At the DFT-r2SCAN level, RhRu₂NpB₂ (Cmmm) shows an occupation n_6d per Np atom of 2.4, an occupied Np 6d band center relative to the Fermi level of -2.79 eV, an occupation n_5f per Np atom of 4.0, an occupied Np 5f band center relative to the Fermi level of -0.99 eV, an occupation n_4d per Ru atom of 7.2 and an occupied Ru 4d band center relative to the Fermi level of -2.85 eV. According to r2SCAN+rVV10, BiGaKH (P3m1) has an electron effective mass m_n* (density of states) of 0.042 m_0, an effective density of states for electrons at T = 300 K of 2.2e+17 cm⁻³, an energy distance from the lowest conduction band to the next of 2.95 eV, a m_h* of 0.34 m_0, a valence-band density-of-states effective mass of 0.95 m_0 and a 300 K effective density of valence-band states N_V of 2.3e+19 cm⁻³. At the r2SCAN+rVV10 level, AgMgBaSb₂ (I4̄m2) shows a DOS at E_F with SOC of 0.33 per eV per atom. At the DFT-r2SCAN level, Al₂AuY (Cmcm) shows a K_0 of 104 GPa. At the DFT-r2SCAN level, Hf3Zr3IrBi2 (P-62m) shows a formation energy of -0.6 eV atom⁻¹. At the r2SCAN shifted to the HSE06 gap level, ZnBa₂TeO₆ (R3̄m) shows a static index of refraction (electronic only) of 1.94, an optical permittivity ε_opt of 3.75, an index of refraction at 589 nm of 1.97, a long-wavelength birefringence of 0.005, an optical anisotropy Δn (589 nm) of 0.005 and a ν_d of 39. At the DFT-r2SCAN level, Li₂RbH₃ (I4/mmm) shows a volume per atom of 13 A^3/atom. According to r2SCAN+rVV10, C28H22N4 (P-1) has a C–H nearest-neighbor distance of 1.08 Å, a C–N nearest-neighbor distance of 1.34 Å, a closest N–N contact distance of 1.35 Å and a closest C–C contact distance of 1.37 Å. According to r2SCAN+U, CuNi2Ti3(PO4)6 (P1) has an occupation n_3d per Cu atom of 9.1, a normalized first moment of the occupied Cu 3d projected density of states about the VBM of -3.17 eV, an occupation n_3d per Ni atom of 8.2, a normalized first moment of the occupied Ni 3d projected density of states about the VBM of -3.51 eV, an occupation n_3d per Ti atom of 1.9 and a normalized first moment of the occupied Ti 3d projected density of states about the VBM of -4.79 eV. According to DFT-r2SCAN, GaMo (P4/nmm) has a CIE L* of 77, a redness (a*) of 2, a colour coordinate b* of -5 and a chroma C* of 5. According to DFT-r2SCAN, Ti9InGa2 (P4/mmm) has a volume scaling exponent of the magnetic moment of 4.90 and a B of 109 GPa. At the DFT-r2SCAN level, L12 Zn₃Nb shows a D(E_F) of 0.32 per eV per atom.